crystal	symmetry	system	functional	remark	result
gallium arsenide (GaAs)	-	vacancy on the As sublattice complexed with a vacancy on the Ga sublattice, charge -1, spin 1/2, about Cs symmetry	r2SCAN on HSE06 geometries	this charge is never the stable one	total spin population on the As atoms 0.28 electrons; total spin population on the Ga atoms 0.72 electrons
low quartz (silica)	-	substitutional As impurity at the Si site complexed with a substitutional C impurity at the O site, charge 0, spin 1/2, about C1 symmetry	PBEsol on HSE06 geometries	-	total spin population on the As atoms 0.03 electrons; total spin population on the C atoms 0.67 electrons; total spin population on the O atoms 0.25 electrons; total spin population on the Si atoms 0.05 electrons
4H-silicon carbide	-	substitutional As impurity at the Si site complexed with a vacancy on the C sublattice, 4H polytype, charge +2, spin 1/2, on the hexagonal site of C and the hexagonal site of Si, about C3v symmetry	DD-PBE0 on HSE06 geometries	-	total spin population on the As atoms 0.22 electrons; total spin population on the C atoms 0.32 electrons; total spin population on the Si atoms 0.46 electrons
baddeleyite-type hafnium oxide	-	substitutional As impurity at the Hf site, charge -2, spin 1/2, about C1 symmetry	r2SCAN on HSE06 geometries	this charge is never the stable one	total spin population on the As atoms 0.60 electrons; total spin population on the Hf atoms 0.07 electrons; total spin population on the O atoms 0.33 electrons
diamond cubic Si	Fd-3m	interstitial As, charge 0, spin 1/2, about Cs symmetry	PBEsol on HSE06 geometries	-	total spin population on the As atoms 0.29 electrons; total spin population on the Si atoms 0.71 electrons